Computed values

amorphous 10:1:1 indium-gallium-zinc oxide, O atom (bonded to 3 In; 2.93 Å from the defect) at an O vacancy with one H 2.1 Å away (charge -1; as H on metal; the missing O was bonded to 3 In and 1 Zn; the metals nearest to the vacant site are In at 1.6 Å, In at 1.8 Å, Zn at 2.4 Å, In at 2.8 Å and In at 3.5 Å) by LAK on r²SCAN geometries (remark: such values missed their lab check; a learned potential made the glass; it may ionize in a larger cell; metals trap two of the electrons, and in HSE06 such forms are almost never as stable as charge +1; the sign means little, as η is near 1) → quadrupole coupling C_Q of ¹⁷O 2.85 MHz